Simulation summary

With r²SCAN, we obtain for TiSi in No. 65 (-1.5% biaxial strain in the (001) plane) a DOS within ~0.2 eV of EF of 0.499 states/eV per atom, a strain energy of 4.711 meV per atom and an average in-plane stress (tensile positive) of -3.447 GPa. With PW91, we obtain for KZn2Ga2 in No. 129 a DOS within ~0.2 eV of EF of 0.458 states/eV per atom. With PBE, we obtain for SrPbRu2O6 in No. 225 a DOS within ~0.2 eV of EF of 0.458 states/eV per atom, a spin polarization ratio near the Fermi energy of 3.76 % and a largest on-site spin moment of 0.968 μB. Calculations on Ni4In3Al3 in No. 10 (+1.2% uniaxial strain along [100]) with PBE yield a DOS within ~0.2 eV of EF of 0.312 states/eV per atom and a tension-positive uniaxial stress of 2.037 GPa. With r²SCAN, we obtain for W2AgNi in No. 47 a DOS within ~0.2 eV of EF of 0.959 states/eV per atom and a mean Fermi velocity ⟨vF⟩ of 3.963 10⁵ m/s. Calculations on RuCoNiSi6 in No. 107 (at 3 GPa) with optB86b-vdW yield a DOS within ~0.2 eV of EF of 0.361 states/eV per atom. With r2SCAN+SOC, we obtain for LiCaGa in No. 187 a DOS within ~0.2 eV of EF of 0.740 states/eV per atom. With r²SCAN, we obtain for antiperovskite Sc3SnC a DOS within ~0.2 eV of EF of 0.483 states/eV per atom. Calculations on ZnCu in P4mm (on the lattice of MgCu) with PBE+D3 (remark: doubtful) yield a DOS within ~0.2 eV of EF of 0.305 states/eV per atom. Calculations on SnZr2CGe2 in No. 119 with PBEsol (remark: doubtful) yield a DOS within ~0.2 eV of EF of 0.428 states/eV per atom. Calculations on a sheet of VSe2 with PBEsol (remark: doubtful) yield a DOS within ~0.2 eV of EF of 0.740 states/eV per atom, a spin polarization ratio near the Fermi energy of -10.24 % and a largest on-site spin moment of 0.222 μB. With LDA, we obtain for NbWSe2Te2 in P3m1 (+1.5% biaxial strain in the (0001) plane) a DOS within ~0.2 eV of EF of 0.559 states/eV per atom.